compound	symmetry	case	method	r_min(K–Al), charge state q = +1 [Å]
InAl3As4	P-43m	interstitial K, an ordered alloy	HSE06 hybrid DFT	2.77